Computed values

Calculations on Li3Sb (P63/mmc) with strained cells' stresses (r2SCAN+rVV10) yield a longitudinal modulus, as AMSET was given it of 65 GPa.
With r2SCAN+U, we obtain for triclinic SrCaCu(PO4)2 (P-1, No. 2) a shear modulus of 37 GPa and a Young's modulus of 96 GPa.